Computed values

Task: estimate the r2SCAN with HSE06 band edges result for a sulfur-for-oxygen substitution (SO) in pyrite-type tin dioxide (remark: further charges may be stable).
Answer: transition level above valence band (+4/+2) 1.27 eV, transition level below conduction band (+4/+2) 1.30 eV, transition level above valence band (+2/0) 2.20 eV and transition level below conduction band (+2/0) 0.37 eV

Q: What does r2SCAN give for Sr$_6$Pt(CN$_2$)$_2$N$_3$ (110) in P2$_1$2$_1$2, No. 18 (terminated by Sr over N, Sr, N and 2 N, from the bulk band edges)?
A: The electron affinity is 1.93 eV.

Q: What does r2SCAN give for the dilute limit of In doping in alpha-tantalum hemicarbide in P-3m1, No. 164 (remark: it replaces Ta)?
A: The heat of solution at saturation is 2.68 eV and the change of volume is 3.3 Å³ per solute atom.

Q: What does HSE06 give for a magnesium-for-aluminum substitution (MgAl) in Ba$_3$Al$_4$O$_9$ in P-1, No. 2 (lattice site 2i, frac. coords [0.41, 0.18, 0.81]) (remark: further charges may be stable)?
A: The transition level above valence band (+1/0) is 0.56 eV, the transition level below conduction band (+1/0) is 4.86 eV, the transition level above valence band (0/-1) is 0.75 eV and the transition level below conduction band (0/-1) is 4.67 eV.

Task: estimate the r2SCAN+rVV10 with HSE06 band edges result for antisite tellurium on the silicon sublattice (TeSi) in Al$_2$SiTe in I-42d, No. 122 (in the growth limit that most favours this defect) (remark: further charges may be stable).
Answer: formation energy with Fermi level at valence band top (charge +2) -0.97 eV, formation energy with Fermi level at valence band top (charge +1) 0.47 eV and formation energy with Fermi level at valence band top (charge 0) 2.02 eV

Task: estimate the r2SCAN result for MnPdSb$_4$ (101) in P2/m, No. 10 (terminated by Sb over Sb and MnPd).
Answer: outer atoms move out from slab middle (Sb) -0.10 Å

Q: What does r2SCAN+rVV10 give for a (103)-oriented surface of scandium(III) telluride (Sc$_2$Te$_3$) in Fddd, No. 70 (terminated by Sc$_2$Te$_3$ over Sc$_2$Te$_3$)?
A: The outer atoms move out from slab middle (Sc) is -0.19 Å.

Q: What does r2SCAN give for Pt$_2$Si$_3$ (0001) in P6$_3$/mmc, No. 194 (terminated by Si over Pt)?
A: The tensile surface stress averaged over directions is 0.5 N/m.

Task: estimate the r2SCAN result for the nitrogen–zinc complex (NO–ZnGa) in beta-gallium(III) oxide.
Answer: lowest energy found relative to the nearest pair (charge -2, 3.64 Å apart) -0.31 eV

Task: estimate the r2SCAN with HSE06 band edges result for an oxygen vacancy (VO) in Sr$_4$Ta$_2$O$_9$ in P6$_3$/m, No. 176 (lattice site 12i, frac. coords [0.08, 0.35, 0.6]).
Answer: emission width at 300 K (hole capture at charge +1) 0.71 eV

Q: What does HSE06 give for Li$_2$La$_2$Ti$_3$O$_{10}$ (101) in I4/mmm, No. 139 (terminated by half a layer of O over La, from the bulk band edges)?
A: The electron affinity is 2.69 eV.

Q: What does HSE06 give for a gallium vacancy (VGa) in gallium antimonide-I?
A: The net spin moment (charge -2) is 1 μB and the net spin moment (charge -3) is 0 μB.